Simulation summary

[TASK] N on O's site near the interface of amorphous SiO2 on amorphous InGaZnO4, 6.5 Å into the amorphous InGaZnO4 from interface 1, at a site bonded to 1 Ga + 1 In + 1 Zn (remark: one site in one model; includes a wider rearrangement of the stack; not converged with the cell's size; an unsure charge correction; its depth differs with its charge; the same calculation in HSE06 missed its lab check): spacing of the (q/q−1) and (q+1/q) charge transition levels, U_eff = ε(q/q−1) − ε(q+1/q), at q = +2 = 0.69 eV
[r2SCAN meta-GGA] interstitial H near the interface of nitrided SiO2 on Si0.75Ge0.25(110) strained to Si, 9.5 Å into the Si0.75Ge0.25 from interface 1, bonded to 2 Si at charge +1, bonded to 1 Si at charge -1 (remark: one site in one model; the same calculation in HSE06 missed its lab check): spacing of the (q/q−1) and (q+1/q) charge transition levels, U_eff = ε(q/q−1) − ε(q+1/q), at q = 0 = -0.27 eV
[HSE06 hybrid DFT] V_Al near the interfaces of SiO2 on polar-terminated Al0.25Ga0.75N, 3.9 Å into the Al0.25Ga0.75N from interface 2, the N face, (000-1), of Al0.25Ga0.75N against SiO2, at a site bonded to 4 N (remark: one site in one model; the defect moves or rebonds away from this site; not converged with the cell's size; this method missed its lab check): spacing of the (q/q−1) and (q+1/q) charge transition levels, U_eff = ε(q/q−1) − ε(q+1/q), at q = +3 = 1.20 eV
[TASK] missing C atom near the SiO2/4H-SiC(1-100) interface, 0.2 Å into the 4H-SiC from interface 1, at a site bonded to 1 O + 3 Si (remark: one site in one model; the defect moves or rebonds away from this site; its rebonding leaves an atom further out short of a bond; the same calculation in HSE06 missed its lab check): spacing of the (q/q−1) and (q+1/q) charge transition levels, U_eff = ε(q/q−1) − ε(q+1/q), at q = +1 = 1.97 eV, spacing of the (q/q−1) and (q+1/q) charge transition levels, U_eff = ε(q/q−1) − ε(q+1/q), at q = 0 = 2.55 eV